First-principles data

Crystal  System  Theory  Remark  Position of the +1/0 defect level above the bixbyite In₂O₃ valence band maximum [eV]
interstitial O near the interface of amorphous Al2O3 on bixbyite In2O3(001)  0.0 Å into the amorphous Al2O3 from interface 2, bonded to 2 Al + 1 O at charge +2, bonded to 4 In at charge -2  TASK  one site in one model; a metastable level in HSE06; the glass itself may hold the carrier; the same calculation in HSE06 missed its lab check  0.71